DFT results

At the DFT (r2SCAN) level, orthorhombic CaPdIn₄ intermetallic (Cmcm, no. 63) shows a crystallographic density Dx of 7.10 g/cm³, a decomposition energy (negative if stable) of 11 meV atom⁻¹, a cohesive energy of 3.16 eV/atom and a DOS at the Fermi level of 0.32 per eV per atom.